compound & method & remark & calculated bandgap without tail states [eV] \\
\hline
amorphous germanium-antimony-sulfur (15 at.% Ge, 22 at.% Sb and 63 at.% S) & r2SCAN+D3 & a learned potential made the glass & 2.26 \\